rVV10 predicts that CdSbBr (P21/m) (on the lattice of CdSbI) has a mean distance to the nearest neighbour of 2.780 Å and a mean distance from the Br site to its 2 nearest neighbours of 2.729 Å. ωB97X predicts that BaCaPBr (R3m) (on the lattice of BaCaPCl) has a calculated band gap of 6.53 eV. r²SCAN predicts that ZrNbGaC (P-6m2) has a formation energy of -0.75 eV/atom. PBEsol gives lanthanum yttriate (No. 156) (-2.25% isotropic strain within the (0001) plane) an energy relative to the unstrained cell of 13.21 meV/atom and a mean in-plane stress, positive in tension of -6.436 GPa. r²SCAN gives Ga2Al2As3Bi (R3m) (remark: without LO-TO splitting) a highest zone-center phonon of 357 cm-1. MACE-MPA-0 (machine-learned potential) gives Cd2Zn3Te5 (I-4m2) (+1.2% shear strain between [100] and [001]) an energy relative to the unstrained cell of 0.323 meV/atom and a shear stress of 0.265 GPa. r²SCAN gives ZnIn4N4S (No. 160) a lowest optical phonon at the zone centre (negative if imaginary) of 43.36 cm⁻¹. GAM gives Ba3Sc2Cu2O5S2 (No. 139) a hole mass (harmonic mean over directions) of 1.367 m_e.